When In7Sb [Fm-3m] is calculated with DFT (r2SCAN), the hull distance is 110 meV per atom.